DFT-LDA predicts that orthorhombic PdSeS (P2<sub>1</sub>2<sub>1</sub>2<sub>1</sub>, no. 19) (remark: doubtful: it includes the strain energy of another functional's geometry) has a heat of formation of -0.30 eV/atom.